Relaxed structures from a DFT study of interstitial Pd at the 90° Shockley partial in Si (Fd-3m)

They can include metastable forms and reference structures, such as a clean host or a free molecule. Learned potentials proposed many of the starting structures, and made any amorphous part.

The defect in the dipole's cell (PdSi576), relaxed in r2SCAN:
577
Lattice="18.8433 -18.9121 -0.0004 21.0148 18.9121 -0.0003 0 0 15.3992" pbc="T T T"
Si 16.459 -12.986 0.049
Si 23.085 -12.99 0.045
Si 18.674 -12.199 0.041
Si 25.257 -12.156 0.036
Si 11.932 -9.845 0.033
Si 14.17 -9.045 0
Si 9.705 -5.787 0.048
Si 30.736 3.409 0.042
Si 30.718 5.814 0.032
Si 26.253 9.059 0
Si 28.493 9.859 0.033
Si 15.169 12.171 0.034
Si 21.753 12.213 0.041
Si 17.343 13.001 0.043
Si 21.01 -16.15 0.105
Si 16.565 -15.345 0.092
Si 7.474 -6.654 0.053
Si 9.695 -3.371 0.069
Si 31.798 -2.919 0.089
Si 5.067 -2.747 0.111
Si 35.372 2.759 0.105
Si 8.648 2.898 0.129
Si 4.343 3.569 0.103
Si 32.953 6.669 0.051
Si 23.969 13 0.05
Si 17.244 15.353 0.099
Si 23.87 15.359 0.096
Si 19.42 16.161 0.103
Si 37.956 -0.393 0.191
Si 2.483 0.404 0.197
Si 4.74 -0.391 0.264
Si 35.702 0.403 0.251
Si 31.381 -0.644 0.449
Si 9.09 0.62 0.533
Si 29.125 -0.583 1.432
Si 11.359 0.629 1.423
Si 15.742 -0.395 1.687
Si 22.395 -0.385 1.743
Si 18.003 0.396 1.749
Si 24.649 0.413 1.666
Si 26.379 -5.911 1.84
Si 26.452 -3.568 1.799
Si 13.147 -3.473 1.822
Si 19.896 -3.54 1.822
Si 28.67 -2.865 1.799
Si 15.448 -2.741 1.816
Si 22.131 -2.735 1.81
Si 18.284 2.745 1.811
Si 24.953 2.756 1.806
Si 11.776 2.911 1.782
Si 27.249 3.479 1.818
Si 13.99 3.597 1.799
Si 20.519 3.551 1.823
Si 14.053 5.935 1.84
Si 15.296 -9.835 1.929
Si 21.95 -9.84 1.916
Si 28.521 -9.795 1.863
Si 17.527 -9.052 1.917
Si 24.147 -9.031 1.905
Si 30.738 -6.783 1.86
Si 17.559 -6.69 1.873
Si 24.171 -6.685 1.863
Si 13.084 -5.854 1.879
Si 19.791 -5.899 1.863
Si 20.629 5.911 1.863
Si 27.331 5.86 1.878
Si 16.258 6.705 1.862
Si 22.862 6.702 1.874
Si 9.687 6.8 1.858
Si 16.281 9.049 1.904
Si 22.897 9.065 1.917
Si 11.904 9.812 1.863
Si 25.129 9.848 1.931
Si 18.477 9.855 1.916
Si 17.7 -16.14 2.027
Si 19.896 -15.346 2.022
Si 13.096 -13.013 1.982
Si 19.789 -12.99 1.972
Si 15.322 -12.205 1.968
Si 21.987 -12.195 1.963
Si 10.814 -9.026 1.96
Si 10.826 -6.621 1.961
Si 32.917 -5.974 1.966
Si 6.318 -5.885 1.984
Si 32.852 -3.64 2.032
Si 6.244 -3.513 2.023
Si 34.991 -2.764 2.038
Si 8.465 -2.648 2.03
Si 31.985 2.687 1.966
Si 5.44 2.77 2.039
Si 34.206 3.529 2.018
Si 7.568 3.662 2.041
Si 7.509 5.994 1.967
Si 29.59 6.627 1.95
Si 29.608 9.033 1.958
Si 18.441 12.209 1.962
Si 25.106 12.219 1.97
Si 20.639 13.004 1.972
Si 20.535 15.36 2.021
Si 22.732 16.153 2.028
Si 1.413 -0.398 2.116
Si 39.02 0.412 2.113
Si 34.676 -0.414 2.218
Si 5.806 0.423 2.212
Si 32.405 0.306 2.281
Si 8.086 -0.31 2.393
Pd 30.153 1.1 3.053
Si 12.373 -0.304 3.417
Si 27.913 0.286 3.54
Si 25.656 -0.421 3.581
Si 14.666 0.406 3.587
Si 16.55 -3.538 3.747
Si 23.187 -3.54 3.739
Si 18.811 -2.75 3.744
Si 25.408 -2.763 3.716
Si 12.024 -2.646 3.739
Si 19.078 -0.399 3.68
Si 21.333 0.41 3.682
Si 14.997 2.749 3.716
Si 21.606 2.761 3.745
Si 17.219 3.54 3.739
Si 23.868 3.55 3.748
Si 10.774 3.759 3.733
Si 18.638 -9.841 3.847
Si 25.226 -9.823 3.835
Si 20.852 -9.05 3.836
Si 27.422 -9.047 3.789
Si 14.197 -6.667 3.808
Si 20.88 -6.693 3.793
Si 27.424 -6.727 3.771
Si 29.643 -6.049 3.774
Si 16.452 -5.901 3.794
Si 23.093 -5.894 3.782
Si 29.64 -3.743 3.751
Si 28.317 2.663 3.758
Si 17.323 5.897 3.782
Si 23.969 5.912 3.794
Si 10.78 6.064 3.771
Si 12.998 6.741 3.769
Si 19.538 6.7 3.793
Si 26.225 6.675 3.81
Si 13.002 9.061 3.789
Si 19.571 9.059 3.835
Si 15.198 9.837 3.833
Si 21.785 9.852 3.847
Si 16.563 -15.346 3.945
Si 16.458 -12.986 3.899
Si 23.084 -12.99 3.894
Si 18.673 -12.2 3.891
Si 25.256 -12.157 3.885
Si 11.929 -9.851 3.884
Si 14.169 -9.048 3.85
Si 7.475 -6.655 3.903
Si 9.705 -5.787 3.898
Si 9.695 -3.371 3.918
Si 30.781 3.379 3.934
Si 30.711 5.795 3.886
Si 32.948 6.66 3.901
Si 26.255 9.057 3.851
Si 28.494 9.857 3.883
Si 15.168 12.171 3.883
Si 21.754 12.212 3.89
Si 17.343 13.001 3.894
Si 23.969 13 3.9
Si 23.871 15.36 3.945
Si 21.01 -16.15 3.955
Si 31.76 -2.864 3.963
Si 5.067 -2.747 3.961
Si 37.956 -0.39 4.049
Si 2.483 0.404 4.047
Si 35.368 2.763 3.966
Si 8.648 2.898 3.978
Si 4.342 3.569 3.953
Si 17.244 15.353 3.954
Si 19.42 16.163 3.954
Si 4.74 -0.391 4.113
Si 35.704 0.411 4.129
Si 31.293 -0.599 4.411
Si 9.09 0.62 4.383
Si 11.36 0.629 5.272
Si 29.008 -0.655 5.352
Si 15.742 -0.395 5.537
Si 22.4 -0.386 5.606
Si 18.003 0.396 5.599
Si 24.657 0.409 5.555
Si 11.776 2.911 5.631
Si 13.99 3.597 5.649
Si 28.52 -9.795 5.712
Si 30.738 -6.785 5.709
Si 17.559 -6.69 5.724
Si 24.156 -6.701 5.714
Si 13.085 -5.853 5.728
Si 19.792 -5.899 5.714
Si 26.36 -5.935 5.692
Si 26.411 -3.601 5.658
Si 13.148 -3.473 5.672
Si 19.898 -3.54 5.674
Si 28.623 -2.935 5.664
Si 15.448 -2.741 5.666
Si 22.133 -2.736 5.664
Si 18.284 2.745 5.66
Si 24.971 2.755 5.67
Si 27.271 3.496 5.708
Si 20.519 3.551 5.673
Si 14.053 5.935 5.689
Si 20.63 5.91 5.713
Si 27.336 5.873 5.738
Si 16.258 6.705 5.711
Si 22.863 6.702 5.724
Si 9.686 6.8 5.707
Si 11.904 9.81 5.712
Si 13.097 -13.01 5.835
Si 19.787 -12.993 5.822
Si 15.322 -12.204 5.819
Si 21.984 -12.199 5.813
Si 15.297 -9.834 5.78
Si 21.944 -9.846 5.766
Si 17.528 -9.052 5.767
Si 10.815 -9.024 5.809
Si 24.14 -9.042 5.756
Si 10.827 -6.62 5.81
Si 32.913 -5.97 5.808
Si 6.318 -5.885 5.833
Si 7.508 5.994 5.816
Si 29.597 6.628 5.807
Si 16.281 9.049 5.753
Si 29.611 9.034 5.808
Si 22.898 9.065 5.766
Si 25.129 9.849 5.78
Si 18.477 9.854 5.765
Si 18.442 12.208 5.812
Si 25.106 12.22 5.819
Si 20.639 13.004 5.821
Si 17.7 -16.141 5.879
Si 19.896 -15.348 5.872
Si 32.851 -3.633 5.874
Si 6.245 -3.513 5.872
Si 34.987 -2.756 5.886
Si 8.466 -2.648 5.88
Si 31.998 2.678 5.897
Si 5.44 2.77 5.888
Si 34.21 3.534 5.888
Si 7.568 3.662 5.89
Si 20.535 15.36 5.871
Si 22.732 16.153 5.878
Si 1.415 -0.398 5.967
Si 39.024 0.412 5.967
Si 34.618 -0.411 6.062
Si 5.807 0.423 6.061
Si 8.086 -0.31 6.242
Si 32.34 0.333 6.243
Si 12.373 -0.304 7.267
Si 28.027 0.311 7.311
Si 14.667 0.406 7.437
Si 19.076 -0.399 7.532
Si 25.738 -0.398 7.452
Si 21.329 0.41 7.536
Si 27.422 -9.051 7.64
Si 20.883 -6.69 7.645
Si 27.423 -6.732 7.622
Si 29.645 -6.064 7.629
Si 16.452 -5.901 7.644
Si 23.096 -5.887 7.635
Si 29.649 -3.763 7.601
Si 16.55 -3.538 7.597
Si 23.196 -3.531 7.595
Si 18.811 -2.75 7.595
Si 25.416 -2.742 7.574
Si 12.024 -2.645 7.589
Si 14.997 2.75 7.565
Si 28.406 2.653 7.605
Si 21.604 2.761 7.596
Si 17.219 3.539 7.589
Si 23.865 3.55 7.6
Si 10.773 3.759 7.582
Si 17.324 5.896 7.63
Si 23.969 5.914 7.644
Si 10.78 6.064 7.62
Si 12.998 6.741 7.618
Si 19.538 6.7 7.642
Si 13.002 9.061 7.639
Si 23.084 -12.991 7.745
Si 18.674 -12.2 7.741
Si 25.256 -12.158 7.736
Si 11.931 -9.847 7.734
Si 18.639 -9.84 7.697
Si 25.225 -9.825 7.685
Si 14.17 -9.046 7.7
Si 20.853 -9.048 7.687
Si 14.198 -6.666 7.658
Si 9.705 -5.786 7.747
Si 30.72 5.8 7.746
Si 26.222 6.684 7.663
Si 19.571 9.058 7.684
Si 26.253 9.063 7.703
Si 15.197 9.84 7.68
Si 21.786 9.852 7.696
Si 28.494 9.859 7.732
Si 15.166 12.175 7.727
Si 21.754 12.212 7.739
Si 17.341 13.003 7.742
Si 23.969 13 7.749
Si 21.011 -16.151 7.805
Si 16.569 -15.346 7.801
Si 16.459 -12.986 7.75
Si 7.475 -6.654 7.752
Si 9.695 -3.37 7.768
Si 31.771 -2.882 7.817
Si 5.068 -2.747 7.81
Si 35.378 2.761 7.819
Si 8.648 2.898 7.827
Si 30.738 3.385 7.77
Si 4.343 3.569 7.803
Si 32.951 6.667 7.753
Si 17.242 15.355 7.8
Si 23.872 15.359 7.794
Si 19.419 16.163 7.803
Si 37.947 -0.392 7.895
Si 2.486 0.404 7.897
Si 4.742 -0.391 7.963
Si 35.69 0.403 7.961
Si 31.331 -0.603 8.228
Si 9.09 0.62 8.232
Si 29.066 -0.618 9.145
Si 11.359 0.629 9.121
Si 15.741 -0.395 9.388
Si 24.667 0.407 9.397
Si 26.37 -5.924 9.542
Si 26.432 -3.586 9.504
Si 13.148 -3.472 9.522
Si 19.897 -3.54 9.525
Si 28.648 -2.902 9.494
Si 15.448 -2.74 9.516
Si 22.132 -2.734 9.516
Si 22.407 -0.385 9.454
Si 18.003 0.396 9.451
Si 18.283 2.746 9.511
Si 24.972 2.753 9.516
Si 11.775 2.911 9.481
Si 27.276 3.486 9.53
Si 13.989 3.597 9.498
Si 20.518 3.552 9.524
Si 14.053 5.935 9.539
Si 15.295 -9.837 9.63
Si 21.948 -9.843 9.616
Si 28.52 -9.798 9.563
Si 17.527 -9.053 9.617
Si 24.143 -9.036 9.606
Si 30.74 -6.794 9.563
Si 17.559 -6.69 9.574
Si 24.164 -6.693 9.564
Si 13.085 -5.852 9.578
Si 19.791 -5.899 9.565
Si 20.629 5.911 9.563
Si 27.338 5.867 9.58
Si 16.258 6.704 9.558
Si 22.862 6.703 9.574
Si 9.686 6.798 9.558
Si 16.282 9.047 9.598
Si 22.897 9.066 9.616
Si 11.905 9.804 9.565
Si 18.477 9.855 9.613
Si 25.128 9.852 9.631
Si 17.705 -16.14 9.731
Si 19.9 -15.347 9.724
Si 13.094 -13.015 9.683
Si 19.789 -12.991 9.672
Si 15.321 -12.207 9.669
Si 21.986 -12.197 9.663
Si 10.814 -9.023 9.66
Si 10.827 -6.618 9.661
Si 32.917 -5.981 9.66
Si 6.318 -5.884 9.682
Si 32.856 -3.649 9.726
Si 6.245 -3.512 9.722
Si 34.986 -2.758 9.735
Si 8.466 -2.647 9.729
Si 31.964 2.66 9.727
Si 5.441 2.769 9.738
Si 34.186 3.525 9.723
Si 7.569 3.661 9.74
Si 7.508 5.992 9.667
Si 29.596 6.634 9.657
Si 29.61 9.038 9.659
Si 18.442 12.209 9.66
Si 25.105 12.222 9.669
Si 20.639 13.004 9.67
Si 20.536 15.36 9.718
Si 22.733 16.153 9.727
Si 1.414 -0.399 9.814
Si 39.022 0.411 9.811
Si 34.623 -0.411 9.909
Si 5.808 0.422 9.912
Si 8.087 -0.31 10.092
Si 32.341 0.321 10.082
Si 12.371 -0.303 11.116
Si 28.049 0.316 11.131
Si 25.754 -0.393 11.292
Si 14.664 0.407 11.286
Si 29.65 -3.75 11.442
Si 16.55 -3.538 11.447
Si 23.203 -3.528 11.442
Si 18.811 -2.749 11.445
Si 25.425 -2.737 11.42
Si 12.023 -2.645 11.439
Si 19.08 -0.398 11.382
Si 21.335 0.411 11.385
Si 28.399 2.659 11.446
Si 14.994 2.75 11.415
Si 21.607 2.762 11.444
Si 17.215 3.542 11.438
Si 23.87 3.55 11.447
Si 10.774 3.758 11.433
Si 18.64 -9.84 11.547
Si 25.226 -9.823 11.535
Si 20.854 -9.046 11.536
Si 27.423 -9.049 11.49
Si 14.198 -6.665 11.508
Si 20.885 -6.688 11.494
Si 27.425 -6.729 11.471
Si 29.645 -6.054 11.474
Si 16.452 -5.9 11.494
Si 23.099 -5.884 11.484
Si 17.322 5.899 11.48
Si 23.969 5.913 11.493
Si 10.78 6.063 11.471
Si 12.999 6.738 11.47
Si 19.536 6.702 11.492
Si 26.224 6.68 11.509
Si 13.003 9.058 11.492
Si 19.57 9.06 11.534
Si 15.201 9.829 11.528
Si 21.784 9.853 11.546
Si 16.561 -15.346 11.645
Si 16.459 -12.987 11.599
Si 23.085 -12.99 11.595
Si 18.674 -12.2 11.591
Si 25.257 -12.157 11.585
Si 11.931 -9.847 11.583
Si 14.17 -9.046 11.55
Si 7.474 -6.651 11.601
Si 9.705 -5.785 11.597
Si 9.695 -3.37 11.618
Si 30.731 3.385 11.61
Si 30.719 5.801 11.593
Si 32.951 6.667 11.601
Si 26.254 9.061 11.55
Si 28.492 9.864 11.58
Si 15.174 12.16 11.574
Si 21.753 12.213 11.589
Si 17.344 13.001 11.591
Si 23.968 13.001 11.6
Si 17.247 15.353 11.647
Si 23.871 15.36 11.645
Si 21.014 -16.151 11.655
Si 31.778 -2.889 11.664
Si 5.067 -2.747 11.66
Si 37.954 -0.392 11.741
Si 2.485 0.404 11.745
Si 35.365 2.759 11.66
Si 8.648 2.898 11.678
Si 4.345 3.569 11.653
Si 19.422 16.162 11.651
Si 4.741 -0.391 11.812
Si 35.699 0.403 11.805
Si 31.333 -0.61 12.06
Si 9.09 0.619 12.083
Si 29.069 -0.612 12.983
Si 11.359 0.629 12.972
Si 15.738 -0.395 13.235
Si 24.682 0.408 13.243
Si 28.652 -2.895 13.341
Si 22.417 -0.383 13.301
Si 17.998 0.397 13.296
Si 11.776 2.91 13.332
Si 13.99 3.596 13.349
Si 28.521 -9.797 13.413
Si 30.738 -6.786 13.411
Si 17.56 -6.689 13.424
Si 24.166 -6.69 13.413
Si 13.084 -5.852 13.428
Si 19.793 -5.898 13.414
Si 26.372 -5.92 13.391
Si 26.436 -3.581 13.352
Si 13.147 -3.472 13.372
Si 19.901 -3.539 13.373
Si 15.446 -2.74 13.365
Si 22.138 -2.732 13.363
Si 18.28 2.746 13.358
Si 24.973 2.754 13.365
Si 27.274 3.487 13.378
Si 20.515 3.553 13.369
Si 14.053 5.934 13.39
Si 20.628 5.912 13.412
Si 27.337 5.867 13.428
Si 16.258 6.705 13.412
Si 22.861 6.704 13.421
Si 9.687 6.799 13.408
Si 11.904 9.809 13.414
Si 13.095 -13.014 13.532
Si 19.789 -12.991 13.522
Si 15.321 -12.207 13.518
Si 21.986 -12.196 13.513
Si 15.296 -9.836 13.479
Si 21.949 -9.841 13.466
Si 17.528 -9.052 13.467
Si 10.814 -9.022 13.509
Si 24.144 -9.035 13.455
Si 10.827 -6.618 13.51
Si 32.924 -5.998 13.502
Si 6.317 -5.885 13.533
Si 7.508 5.993 13.517
Si 29.593 6.641 13.501
Si 16.281 9.049 13.453
Si 29.608 9.042 13.505
Si 22.896 9.067 13.465
Si 25.128 9.85 13.479
Si 18.477 9.854 13.465
Si 18.442 12.208 13.511
Si 25.105 12.22 13.519
Si 20.639 13.004 13.521
Si 17.703 -16.14 13.575
Si 19.898 -15.347 13.57
Si 32.872 -3.673 13.56
Si 6.244 -3.513 13.572
Si 34.992 -2.762 13.58
Si 8.465 -2.648 13.58
Si 31.962 2.664 13.564
Si 5.441 2.769 13.589
Si 34.185 3.526 13.57
Si 7.569 3.662 13.591
Si 20.535 15.359 13.569
Si 22.732 16.153 13.578
Si 1.415 -0.399 13.664
Si 34.633 -0.413 13.749
Si 39.024 0.412 13.66
Si 5.806 0.422 13.762
Si 8.086 -0.311 13.942
Si 32.359 0.323 13.895
Si 12.372 -0.304 14.967
Si 28.067 0.321 14.985
Si 25.765 -0.392 15.141
Si 14.666 0.406 15.137
Si 19.073 -0.398 15.226
Si 21.326 0.411 15.224
Si 27.423 -9.047 15.34
Si 20.886 -6.687 15.344
Si 27.427 -6.727 15.32
Si 29.644 -6.046 15.324
Si 16.452 -5.9 15.343
Si 23.101 -5.883 15.333
Si 29.653 -3.74 15.294
Si 16.549 -3.538 15.296
Si 23.206 -3.526 15.291
Si 18.81 -2.75 15.292
Si 25.429 -2.734 15.268
Si 12.024 -2.646 15.289
Si 14.997 2.749 15.265
Si 28.404 2.664 15.295
Si 21.599 2.762 15.289
Si 17.218 3.54 15.289
Si 23.857 3.552 15.288
Si 10.774 3.759 15.283
Si 17.323 5.897 15.331
Si 23.966 5.914 15.341
Si 10.78 6.064 15.321
Si 12.999 6.741 15.319
Si 19.538 6.701 15.342
Si 13.002 9.061 15.34
Si 18.641 -9.839 15.397
Si 25.227 -9.823 15.385
Si 20.855 -9.046 15.386
Si 14.198 -6.665 15.357
Si 26.222 6.679 15.357
Si 19.571 9.059 15.385
Si 15.198 9.837 15.384
Si 21.785 9.853 15.396
